{"formula": "perovskite CaTiO3 with 1 Y for Ca and 1 Al for Ti in 8 formula units", "case": "one quasi-random cell, stress-free, space group P1, pseudocubic axes a ≤ b ≤ c, single domain at 0 K and fixed strain", "xc": "r²SCAN+rVV10 with PBEsol's Born charges and ε∞", "remark": "this method missed its lab check; the cell is polar, so this may be a frozen ferroelectric's response; r2SCAN+rVV10 overestimates undoped CaTiO3's permittivity", "mean static permittivity": 120, "static permittivity along a": 144, "static permittivity along b": 120, "static permittivity along c": 96.4}
{"formula": "CaTiO3 with the perovskite structure", "case": "(001) film clamped to the lattice of SrMoO3, space group Pmn21, pseudocubic axes a ≤ b, single domain at 0 K and fixed strain", "xc": "r²SCAN+rVV10 with PBEsol's Born charges and ε∞", "remark": "this method missed its lab check; the cell is polar, so this may be a frozen ferroelectric's response; r2SCAN+rVV10 overestimates undoped CaTiO3's permittivity", "mean static permittivity": 37.8, "static permittivity normal to the film": 44.6, "static permittivity along a": 34.4, "static permittivity along b": 34.4, "static permittivity along c": 44.6}
{"formula": "Ca-alloyed SrTiO3 perovskite with 4 Ca on the Sr sublattice per 8 formula units", "case": "one quasi-random cell, (001) film clamped to the lattice of SrVO3, space group Pm, pseudocubic axes a ≤ b, single domain at 0 K and fixed strain", "xc": "LDA", "remark": "the same calculation in r2SCAN+rVV10 missed its lab check; the perovskite cell's tilts and polarity may come from its cation order; for one orientation of the dopants; the cell is polar, so this may be a frozen ferroelectric's response; omits the quantum motion that keeps real SrTiO3 non-polar", "mean static permittivity": 93.9, "static permittivity normal to the film": 70.3, "static permittivity along a": 104, "static permittivity along b": 107, "static permittivity along c": 70.3}
{"formula": "monoclinic Hf0.5Zr0.5O2 (P21/c) alloyed with Ce at 6.25% of the metal sites", "case": "film constrained in plane to the (001) net of the polar phase, biaxially strained by 0%, own lowest-energy orientation, alloy modeled by one Hf15Zr15Ce2O64 SQS", "xc": "r2SCAN", "remark": "not checked against measurements", "mean static permittivity (at fixed strain)": 19.8, "static permittivity normal to the film (at fixed strain, with its long axis along the film's normal and its twofold axis in the film's plane)": 16.8, "mean optical permittivity": 4.85, "lowest principal static permittivity (at fixed strain)": 16.5, "middle principal static permittivity (at fixed strain)": 21.2, "highest principal static permittivity (at fixed strain)": 21.9}
{"formula": "t-phase Hf0.5Zr0.5O2 (space group P42/nmc) with 6.25 cation% La and 6.25 cation% Ta", "case": "film constrained in plane to the (001) net of the polar phase, biaxially strained by -2%, own lowest-energy orientation, alloy modeled by one Hf14Zr14La2Ta2O64 SQS", "xc": "r²SCAN+rVV10", "remark": "this method missed its lab check; functionals disagree widely", "mean static permittivity (at fixed strain)": 50.9, "static permittivity normal to the film (at fixed strain, with its fourfold axis along the film's normal)": 21.6, "lowest principal static permittivity (at fixed strain)": 21.6, "middle principal static permittivity (at fixed strain)": 61.1, "highest principal static permittivity (at fixed strain)": 69.9}
{"formula": "rs-MgO (16-f.u. supercell, 1 Mg replaced with Be)", "case": "(111) film clamped to the lattice of NbN, space group Cm, pseudocubic axes a ≤ b ≤ c, single domain at 0 K and fixed strain", "xc": "LDA", "remark": "the same calculation in r2SCAN+rVV10 missed its lab check; r2SCAN+rVV10 misses the rise in permittivity seen in real (Be,Mg)O films", "mean static permittivity": 12.3, "static permittivity normal to the film": 12.0, "static permittivity along a": 11.8, "static permittivity along b": 12.5, "static permittivity along c": 12.5}
{"formula": "P21/c Hf0.5Zr0.5O2 with 3.12% of the cations replaced by La and 3.12% by Ta", "case": "zero pressure, one Hf15Zr15LaTaO64 SQS", "xc": "r²SCAN+rVV10", "mean static permittivity (at fixed strain)": 19.2, "lowest principal static permittivity (at fixed strain)": 15.6, "middle principal static permittivity (at fixed strain)": 20.2, "highest principal static permittivity (at fixed strain)": 21.9}
{"formula": "polar orthorhombic Hf0.5Zr0.5O2 (space group 29) with cation-site Mg at 3.12% and compensating O vacancies on 1.56% of the O sublattice", "case": "(001) thin film under -2% biaxial strain, one quasirandom Zr16Hf15MgO63 supercell", "xc": "r²SCAN+rVV10", "remark": "not checked against measurements", "mean static permittivity (at fixed strain)": 21.6, "static permittivity normal to the film (at fixed strain)": 24.2, "mean optical permittivity": 4.84, "static permittivity along the long axis a (at fixed strain)": 18.6, "static permittivity along b (at fixed strain)": 22.0, "static permittivity along the polar axis c (at fixed strain)": 24.2}